r2SCAN+rVV10 run on alpha-GeSe, Be_Ge defect finished: closest beryllium–selenium distance, charge state 0 = 2.12 Å, off-center distance of the Be dopant, charge state 0 = 1.00 Å